{"formula": "HfO2 on InGaZnO4 (both amorphous)", "case": "O atom (bonded to 3 Hf at 2.04 to 2.13 Å; 2.7 Å from the defect's centre; 1.7 Å into the amorphous HfO2 from the interface) at an O vacancy with added H (charge +3; 2.7 Å into the amorphous HfO2 from the interface) in a stack", "xc": "HSE06 ΔSCF", "remark": "atoms' shifts narrowly missed their lab check; one small model of the interface; includes a wider rearrangement of the stack; atoms move off their sites; the passivant doesn't stay bonded at the defect", "core-level O 1s binding-energy shift (relative to the same atom without the defect) [eV]": 0.65}
{"formula": "amorphous In2O3", "case": "In atom (bonded to 5 O; 2.90 Å from the defect) at interstitial H (charge +1; as a hydroxyl; nearest metals In at 2.4 Å, In at 2.6 Å, In at 2.7 Å, In at 2.9 Å and In at 3.0 Å)", "xc": "DFT-r2SCAN", "remark": "not checked against measurements; a learned potential made the glass; without the cell's charged background, about 0.2 eV higher per unit of positive charge; with the core hole its sign may differ", "initial-state In 1s binding-energy shift (relative to its element's mean in the defect-free film) [eV]": 0.57, "initial-state In 1s binding-energy shift (relative to the same atom without the defect) [eV]": 0.03}
{"formula": "amorphous gallium zinc oxide with an atomic Ga:Zn ratio of 5:1", "case": "O atom (bonded to 3 Ga; 3.89 Å from the defect) at interstitial H (charge -1; as a hydroxyl; nearest metals Ga at 2.4 Å, Ga at 2.6 Å, Ga at 2.7 Å, Zn at 3.0 Å and Ga at 3.2 Å)", "xc": "LAK on r²SCAN geometries", "remark": "such values missed their lab check; a learned potential made the glass; metals trap two of the electrons", "quadrupole coupling C_Q of ¹⁷O [MHz]": 4.45}
{"formula": "amorphous InGaZnO4 with 6.9 OH groups/nm²", "case": "surface Ga atom (bonded to 3 O, and to N of the adsorbate; 1.1 Å below the adsorbate-free surface's top heavy atom) beside reacted SiH2(NEt2)2 (turned into C8H23N2Si (with H from the slab, on Ga and O)), surface concentration Γ = 0.43 nm⁻²", "xc": "HSE06 ΔSCF on r²SCAN+rVV10 geometries", "remark": "its lab check passed, but had no case like this; one small patch, and a learned potential made the glass; the surface is metastable, as it has a lower form; other products may be lower", "core-level Ga 2p3/2 binding-energy shift (relative to the substrate's own line) [eV]": 0.45}
{"formula": "layered hexagonal (held flat) GaN with Sr on 4.17% of the cation sites and Sn on 4.17% of the cation sites", "case": "stress-free, one quasi-random Ga44Sr2Sn2N48 cell", "xc": "r²SCAN+rVV10", "remark": "not checked against measurements", "energy relative to the wurtzite phase [meV per formula unit]": 455.5}
{"formula": "MgO", "sg": "Fm-3m", "case": "B on Mg's site next to Ti on Mg's site, charge +3, Cs symmetry, local vibrational mode: the highest of 4", "xc": "DFT-r2SCAN", "share of the mode's kinetic energy (on the defect's B)": 0.74, "share of the mode's kinetic energy (on an O 1.41 Å from the defect's B, the higher in share of 2 such)": 0.12, "share of the mode's kinetic energy (on an O 1.41 Å from the defect's B, the lower in share of 2 such)": 0.10, "angle of the motion from a ⟨110⟩ direction (for the defect's B) [degrees]": 5}
{"formula": "zircon-type HfSiO4", "case": "Ti–Al defect pair (Ti_Hf–Al_Si), q = -1", "xc": "DFT-r2SCAN", "remark": "such values missed their lab check", "initial-state O 1s binding-energy shift from the perfect crystal (one atom 2.9 Å from the defect's centre) [eV]": -0.96, "initial-state O 1s binding-energy shift from the perfect crystal (one atom 3.7 Å from the defect's centre) [eV]": -0.34, "initial-state O 1s binding-energy shift from the perfect crystal (one atom 3.9 Å from the defect's centre) [eV]": -0.30, "initial-state Si 2p binding-energy shift from the perfect crystal (one atom 4.1 Å from the defect's centre) [eV]": -0.35}
{"formula": "otherwise bare GaAs(110)", "case": "reaction Cl* + H* → HCl(g) (recombinative desorption) at two top atoms that face each other across a trough (Ga-Cl and As-H), 1.35 nm² surface cell", "xc": "ωB97M-V//r²SCAN+rVV10", "remark": "not checked against measurements", "reaction energy (to the separated products) [eV]": 1.07}
{"formula": "zinc-blende ZnSe", "sg": "F-43m", "case": "Se on Zn's site, net spin 0 μB at charge +2 and 1 μB at charge +1", "xc": "DD-r²SCAN", "remark": "a lower electronic state was found; such values missed their lab check", "relaxation energy (charge +2, from the geometry of charge +1) [eV]": 0.72, "Huang Rhys factor (charge +2, from the geometry of charge +1)": 46, "effective phonon energy (charge +2, along the +2/+1 configuration coordinate) [meV]": 15, "relaxation energy (charge +1, from the geometry of charge +2) [eV]": 0.95, "Huang Rhys factor (charge +1, from the geometry of charge +2)": 60, "effective phonon energy (charge +1, along the +2/+1 configuration coordinate) [meV]": 15}
{"formula": "nitrogen substituting for oxygen in amorphous gallium zinc oxide with Ga:Zn = 1:1", "case": "charge -1, as a nitride ion (N³⁻), N–Ga 1.90 and 1.93 Å, N–Zn 1.97 and 2.10 Å", "xc": "DFT-r2SCAN", "remark": "a learned potential made the glass", "highest harmonic wavenumber of the defect's atoms, with the host held [cm-1]": 720, "Bader charge of that N [e]": -1.61}
{"formula": "HCOO adsorbed on Ru(10-15) precovered with 1.2 chd per nm²", "case": "1.69 nm² cell, chd: 1,3-cyclohexadiene", "xc": "rev-vdW-DF2", "net Bader charge on the adsorbate [e]": -0.62, "work function change on adsorption [eV]": -0.06, "highest harmonic wavenumber of the adsorbate [cm-1]": 2941}
{"formula": "a free-standing (01-12) film of 8 cation layers cut from α (corundum, R-3c) Al2O3", "case": "indexed on a 4.8 × 4.8 × 13.0 Å cell, with 1 × (3 O replaced by 2 N) on each face per 24 Å² cell", "xc": "r²SCAN+rVV10", "remark": "not checked against measurements; the k-mesh can miss a band edge", "ionisation energy (mean of both faces) [eV]": 6.13, "electron affinity (mean of both faces) [eV]": 2.85, "calculated band gap (counting any surface states) [eV]": 3.28}